Computed values

Compound, System, Method, Remark, Result
bare Rh(111), "ordered monolayer of the alcohol C4H10O (R-OH → RO* + ½ H2, R = butyl)", r2SCAN+rVV10 on rev-vdW-DF2 geometries, this kind of calculation missed its lab check, SAM packing density with the lowest energy per adsorbate (4.02 vs 4.6 vs 5.36) 4.02 molecules/nm²
bare (110) surface of RuAl, "ordered monolayer of the carboxylic acid C7HF5O2 (R-COOH → RCOO* + ½ H2, R = pentafluorophenyl)", rev-vdW-DF2, this kind of calculation missed its lab check; r2SCAN+rVV10's magnetism here may be an artefact, SAM packing density with the lowest energy per adsorbate (2.66 vs 3.19 vs 3.99) 3.99 molecules/nm²
uncoated rutile-phase SnO2(110), "ordered monolayer of the amine C10H6F17N (R-NH2 → RNH2*, R = 1H,1H,2H,2H-perfluorodecyl)", optB88-vdW on rev-vdW-DF2 geometries, this kind of calculation missed its lab check; sensitive to the slab's thickness, SAM packing density with the lowest energy per adsorbate (1.86 vs 2.33 vs 3.11) 2.33 molecules/nm²
bare (100) surface of TiN, "ordered monolayer of the alcohol C10H5F17O (R-OH → RO* + ½ H2, R = 1H,1H,2H,2H-perfluorodecyl)", BEEF-vdW on rev-vdW-DF2 geometries, this kind of calculation missed its lab check, SAM packing density with the lowest energy per adsorbate (2.8 vs 3.2 vs 3.74) 3.74 molecules/nm²